DFT results

quartz (silicon(IV) oxide) (P3<sub>2</sub>21, no. 154), N<sub>O</sub>–Ga<sub>Si</sub> pair, charge -1, spin 1/2, about C1 symmetry, nucleus: O with 1 Si at 1.57 Å and 1 Ga at 1.81 Å, 2.96 Å from the atom with the most spin
functional: r2SCAN on HSE06 geometries
¹⁷O C<sub>Q</sub>: -4.32 MHz
site spin magnetisation (Voronoi-cell integration): 0.015 electrons

monoclinic hafnium dioxide (P2<sub>1</sub>/c, no. 14), v<sub>O</sub>–v<sub>Hf</sub> pair, charge -1, spin 1/2, on the O site with 3 Hf at a mean 2.08 Å, about C1 symmetry, nucleus: O with 3 Hf at 2.04 to 2.11 Å, 2.55 Å from the atom with the most spin
functional: hybrid DFT (HSE06)
remark: this charge is never the stable one; the sign means little, as η is near 1
¹⁷O C<sub>Q</sub>: -0.83 MHz
asymmetry parameter of the electric-field-gradient (EFG) tensor: 0.99